Compound, System, Functional, Remark, Result
"one W adatom at the A step of Rh(111), the step with a square microfacet", -, transition-state theory on r2SCAN+rVV10 with PBEsol's prefactor, "this method missed its lab check on barriers; the adatom is metastable, as it's lower once it enters or rearranges the surface; the slab's magnetism may be an artefact", terrace hopping rate per path at 25 °C 140000 s⁻¹; terrace hopping rate per path at 100 °C 4e+06 s⁻¹; terrace hopping rate per path at 250 °C 1.9e+08 s⁻¹; terrace hopping rate per path at 400 °C 1.6e+09 s⁻¹
zircon (ZrSiO4), "pair made of a F dopant on an O site and a F dopant on an O site, charge +1, spin 1/2, about C2 symmetry, nucleus: O with 1 Si at 1.63 Å and 2 Zr at 2.13 to 2.26 Å, 4.35 Å from the atom with the most spin, mean of 2 alike", DD-PBE0 on HSE06 geometries, this charge is never the stable one, isotropic ¹⁷O hyperfine constant A_iso -1.28 MHz; anisotropic part b of the ¹⁷O hyperfine interaction (A∥ = a_iso + 2b) -0.17 MHz; e²qQ/h for ¹⁷O -2.75 MHz; atomic spin population (Voronoi partitioning) 0.001 electrons